Q: What does r2SCAN shifted to the HSE06 gap give for monoclinic LaCrO5H (P2_1/c)?
A: The refractive index at 589 nm (at 22° from a) is 2.11, the refractive index at 589 nm (along b) is 2.15 and the refractive index at 589 nm (at 44° from c) is 2.15.

Q: What does r2SCAN shifted to the HSE06 gap give for trigonal RhKRbF6 (P3m1)?
A: The refractive index at 589 nm (across c) is 1.70 and the refractive index at 589 nm (along c) is 1.62.

Q: What does r2SCAN+rVV10 shifted to the HSE06 gap give for orthorhombic AuLaSrSe2S (Cmcm)?
A: The refractive index at 589 nm (along a) is 3.04, the refractive index at 589 nm (along b) is 2.98 and the refractive index at 589 nm (along c) is 2.94.

Q: What does r2SCAN shifted to the HSE06 gap give for rhombohedral Ga3Cm(BO3)4 (R32)?
A: The refractive index at 589 nm (across c) is 1.81 and the refractive index at 589 nm (along c) is 1.75.

Q: What does r2SCAN shifted to the HSE06 gap give for Ag3VO4 (Pmn21)?
A: The refractive index at 589 nm (along a) is 2.40, the refractive index at 589 nm (along b) is 2.34 and the refractive index at 589 nm (along c) is 2.44.

Task: estimate the r2SCAN+U+rVV10 shifted to the HSE06 gap result for monoclinic MnBr2·4H2O (P2_1/c).
Answer: refractive index at 589 nm (at 17° from a) 1.67, refractive index at 589 nm (along b) 1.69 and refractive index at 589 nm (at 37° from c) 1.74

Task: estimate the r2SCAN shifted to the HSE06 gap result for beta-Mo2BaTeO9.
Answer: refractive index at 589 nm (at 37° from c) 2.16, refractive index at 589 nm (at 37° from a) 2.28 and refractive index at 589 nm (along b) 2.30

Q: What does r2SCAN+rVV10 shifted to the HSE06 gap give for rhombohedral Pb3CaBr8 (R-3m)?
A: The refractive index at 589 nm (across c) is 2.21 and the refractive index at 589 nm (along c) is 2.11.